| formula | space group | method | E_form [eV/atom] |
|---|---|---|---|
| Ta2Au | I4/mmm | RPA@r2SCAN | -0.1 |